Compound & Case & Theory & Remark & Result \\
\hline
amorphous SiO₂ with 4.1 OH/nm² & reaction [C2H3O2]* + MoF6 → F* + [C2H3O2]MoF5 at a full inhibitor layer of acetic acid (bound by AcOH + OH* → C2H3O2* + H2O; 3.4 per nm²), cell footprint 1.45 nm², gas pressure set to 10 Pa & transition-state theory on HSE06-D3(BJ)//r²SCAN+rVV10 & not checked against measurements; an unconfirmed saddle; one patch of a glass that a learned potential made; the separated products may be too high; the slab has a lower form; with estimated vibrations & log10 of the net rate per site in s⁻¹ at 250 °C, for this reaction in the absence of competing ones -13.3; log10 of the net rate per site in s⁻¹ at 400 °C, for this reaction in the absence of competing ones -10.7; log10 of the net rate per site in s⁻¹ at 550 °C, for this reaction in the absence of competing ones -9.0 \\
clean (0001) facet of Ru & reaction HfCp(OMe)3 → C8H13HfO3* + H* (by C-H scission; HfCp(OMe)3 = (cyclopentadienyl)trimethoxohafnium) at a full inhibitor layer of acetylacetone (enol) (bound by Hacac → C5H7O2* + ½ H2; 2.5 per nm²), cell footprint 1.57 nm², gas pressure set to 10 Pa & transition-state theory on r²SCAN+rVV10 & not checked against measurements; assumes that the H is carried off; the inhibitors move aside, over an unknown barrier; with estimated vibrations & log10 of the net rate per site in s⁻¹ at 150 °C, for this reaction in the absence of competing ones -5.3; log10 of the net rate per site in s⁻¹ at 250 °C, for this reaction in the absence of competing ones -5.5; log10 of the net rate per site in s⁻¹ at 350 °C, for this reaction in the absence of competing ones -5.6 \\